Calculated properties

compound & symmetry & functional & shear elastic modulus [GPa] & modulus of elasticity [GPa] \\
\hline
Lu$_{2}$GeO$_{5}$ & C2/c & DFT-r2SCAN & 55 & 136 \\
NaGd$_{4}$S$_{5}$ & I4/m & DFT-r2SCAN & 49 & 122 \\